First-principles data

According to PBEsol on HSE06 geometries, the Al_Si–B_Si complex in c-silicon (charge -1, spin 1/2, about C3v symmetry, nucleus: Si with 4 Si at 2.36 to 2.37 Å, 6.44 Å from the atom with the most spin, mean of 3 alike) (remark: probably depends on the cell's size; the isotropic part lacks core polarization) has an isotropic ²⁹Si hyperfine coupling a of -1.95 MHz and an axial ²⁹Si hyperfine coupling b (A∥ = a + 2b) of -1.71 MHz.
According to DD-PBE0 on HSE06 geometries, Co_Si in 4H-silicon carbide (4H polytype, charge 0, spin 1/2, on the hexagonal site of Si, about Cs symmetry, nucleus: Si with 4 C at 1.88 to 1.90 Å, 3.08 Å from the atom with the most spin, mean of 2 alike) (remark: may be spin-contaminated; the isotropic part lacks core polarization) has an isotropic ²⁹Si hyperfine coupling a of -8.41 MHz and an axial ²⁹Si hyperfine coupling b (A∥ = a + 2b) of -0.44 MHz.
At the HSE06 level, Zn_Si in beta-silicon nitride (charge -1, spin 1/2, about Cs symmetry, nucleus: Si with 4 N at 1.73 to 1.74 Å, 3.34 Å from the atom with the most spin, mean of 2 alike) (remark: the isotropic part lacks core polarization) shows an isotropic ²⁹Si hyperfine coupling a of 2.70 MHz and an axial ²⁹Si hyperfine coupling b (A∥ = a + 2b) of -0.59 MHz.
According to r2SCAN on HSE06 geometries, the Vac_Si–H_i complex in alpha-quartz silicon dioxide in P3221 (charge +1, spin 1, about C1 symmetry, nucleus: Si with 4 O at 1.61 to 1.62 Å, 3.29 Å from the atom with the most spin) (remark: the isotropic part lacks core polarization) has an isotropic ²⁹Si hyperfine coupling a of 0.05 MHz and an axial ²⁹Si hyperfine coupling b (A∥ = a + 2b) of -0.31 MHz.